Calculated properties

[r2SCAN+rVV10] initially bare monoclinic HfO2(-111), after replacing 10.7 O per nm² by S, 1.31 nm² cell (remark: a rebuilt layer, which a real surface needn't reach): change in the vacuum level from the unmodified surface, with potentials aligned deep in the slab = 1.18 eV